| crystal | space group | functional | remark | total magnetic moment per atom [μB per atom] |
|---|---|---|---|---|
| KNdP4O12 (potassium neodymium tetraphosphate) | #4 | r2SCAN0 | 4f moments left out | 0.00 |
| GaLiSe4Si | #7 | HSEsol | - | 0.00 |